Simulation summary

Crystal	System	Method	Remark	Result
amorphous InGaZnO4 of low density (5.53 g/cm³)	In atom (bonded to 6 O at 2.09 to 2.41 Å), defect-free, quenched sample 2	LAK on r²SCAN geometries	such values missed their lab check, which had only other elements; a learned potential made the glass	quadrupole coupling C_Q of ¹¹⁵In 52 MHz
amorphous In-Ga-Zn oxide (In:Ga:Zn = 4:2:3)	In atom (bonded to 5 O at 2.01 to 2.21 Å), defect-free, quenched sample 3	HSE06 on r²SCAN geometries	such values missed their lab check, which had only other elements; a learned potential made the glass	quadrupole coupling C_Q of ¹¹⁵In -163 MHz
amorphous In-Ga-Zn oxide (In:Ga:Zn = 4:1:1)	In atom (bonded to 5 O; 1.79 Å from the defect) at an O vacancy holding one H (charge -1; as H on metal; the missing O was bonded to 2 In and 1 Ga; nearest metals In at 1.7 Å, In at 1.8 Å, In at 2.1 Å, In at 3.0 Å and In at 3.6 Å)	HSE06 on r²SCAN geometries	such values missed their lab check, which had only other elements; a learned potential made the glass; it may ionize in a larger cell; metals trap two of the electrons, and in HSE06 such forms are almost never as stable as charge +1	quadrupole coupling C_Q of ¹¹⁵In 129 MHz
amorphous In-Ga-Zn oxide (In:Ga:Zn = 2:2:1)	In atom (bonded to 6 O; to 5 O without the defect; 3.72 Å from the defect) at interstitial H (charge -1; as H on metal; nearest metals In at 1.7 Å, Ga at 2.5 Å, Ga at 2.6 Å, Ga at 3.3 Å and Ga at 3.3 Å)	HSE06 on r²SCAN geometries	such values missed their lab check, which had only other elements; a learned potential made the glass; the structure isn't a minimum in HSE06; usually not the lowest form at this charge	quadrupole coupling C_Q of ¹¹⁵In 124 MHz
amorphous oxide with a metal composition of In:Ga:Zn = 2:1:1	In atom (bonded to 6 O; to 5 O without the defect; 3.63 Å from the defect) at an O vacancy holding one H (charge +1; as H on metal; the missing O was bonded to 1 In, 1 Ga and 1 Zn; nearest metals Ga at 1.7 Å, Zn at 2.1 Å, In at 2.1 Å, In at 3.6 Å and In at 3.8 Å)	DFT (r2SCAN)	such values missed their lab check, which had only other elements; a learned potential made the glass	quadrupole coupling C_Q of ¹¹⁵In 262 MHz; field-gradient asymmetry η 0.71
amorphous In2O3	In atom (bonded to 5 O at 2.02 to 2.23 Å), pristine structure from quench run 4	r²SCAN with semicore states	such values missed their lab check, which had only other elements; a learned potential made the glass	quadrupole coupling C_Q of ¹¹⁵In -243 MHz
amorphous In-Ga-O with In:Ga = 3:1	In atom (bonded to 6 O; 3.73 Å from the defect) at an O vacancy (charge 0; the missing O was bonded to 3 In; nearest metals In at 1.7 Å, In at 2.0 Å, In at 2.1 Å, In at 3.7 Å and In at 3.7 Å)	DFT (r2SCAN)	such values missed their lab check, which had only other elements; a learned potential made the glass; the structure isn't a minimum in HSE06; it may ionize in a larger cell	quadrupole coupling C_Q of ¹¹⁵In -237 MHz; field-gradient asymmetry η 0.44
amorphous oxide with a metal composition of In:Ga:Zn = 10:1:1	In atom (bonded to 6 O; 3.54 Å from the defect) at an O vacancy (charge +2; the missing O was bonded to 4 In; nearest metals In at 2.3 Å, In at 2.4 Å, In at 2.4 Å, In at 2.8 Å and In at 3.4 Å)	HSE06 on r²SCAN geometries	such values missed their lab check, which had only other elements; a learned potential made the glass; the sign means little, as η is near 1	quadrupole coupling C_Q of ¹¹⁵In -121 MHz